Computed values

According to RPA@PBEsol, NiScNO (Pmmm) (remark: doubtful: it includes the strain energy of another functional's geometry) has a formation energy of -1.6 eV/atom. According to PBEsol, Ag₆Au₂Mn (P-1) (+1% strain applied along the [100] axis) has a net magnetic moment of 0.5 μB/atom. At the B3LYP level, SnPb₂SrTe₃S (Pm) shows a calculated smallest direct gap of 1.778 eV. At the PBEsol level, NaInHfF6 (P312) shows a formation energy of -3.1 eV/atom. According to SevenNet-l3i5 (machine-learned potential), Cu₃Au₄ (Immm) (remark: without LO-TO splitting) has a highest zone-center phonon frequency of 168 cm-1. In experiments on unstrained CuAlTe2 (I-42d), the band gap is 2.06 eV. At the TASK level, chalcopyrite copper aluminium ditelluride (ε = -2.25% along [001], all other strain components zero) shows a calculated smallest direct gap of 2.215 eV. According to PBEsol, Cd₄MgSe₂Te₃ (R3m) has a hole mass (harmonic mean over directions) of 0.192 m_e. According to r²SCAN, tetragonal SRO327 ((110)-plane biaxial strain: -1%) has a strain normal to the (110) plane of 0.811 %. At the PBEsol level, CdZn₄Hf₆Si (Cmmm) shows a formation energy of -0.2 eV/atom. According to PBEsol, CuNaC₂ (P4/mmm) has a formation energy of 0.4 eV/atom. According to vdW-DF2, C₇H₃F₂As (P2₁/m) (at 2 gigapascals) has a mean electron effective mass of 2.38 m_e. At the PET-OMat-S (machine-learned potential) level, NiCo₁₀Fe (Pmm2) (at 10 gigapascals) shows a volume of 10 Å³/atom. At the HSE06 level, BaZn3Si (P4/nmm) shows a volume of 22 Å³/atom. According to r2SCAN+D3(BJ), Mo₂SSeTe₂ (P3m1) has a volume of 22 Å³/atom. At the HSE06 level, TiNi5 (Cmmm) shows a density of states within about 0.2 eV of the Fermi level of 0.456 states/eV per atom, a shear modulus (Hill average) of 90.20 GPa, a Young's modulus (Hill average) of 236.5 GPa, a Poisson's ratio (Hill average) of 0.311, a longitudinal speed of sound in a polycrystal of 6.206 km/s and a transverse speed of sound in a polycrystal of 3.249 km/s. At the HSE06 level, Cd4MgBeSe4Te2 (Pmm2) (at 3 GPa) shows a volume of 27 Å³/atom.